Calculated properties

With DD-PBE0 on HSE06 geometries, we obtain for cobalt on the titanium site in rutile (TiO₂) (charge +1, spin 1, about C1 symmetry, nucleus: Co with 6 O at 1.81 to 1.92 Å, part of the defect, 1.81 Å from the atom with the most spin) (remark: this charge is never the stable one) an atomic spin population (Voronoi partitioning) of 0.554 electrons.